Computed values

| Formula | Symmetry | System | Functional | ΔE vs. the undeformed cell [meV per atom] | Mean in-plane normal stress in the tension-positive convention [GPa] |
|---|---|---|---|---|---|
| ZrTlAg₃S₄ | #215 | (001) biaxial strain, ε = +0.5% | SevenNet-l3i5 (machine-learned potential) | 0.183 | 0.207 |
| MoW₃O₁₂ | #107 | (110) biaxial strain, ε = -2% | DFT-PBEsol | 9.446 | -5.408 |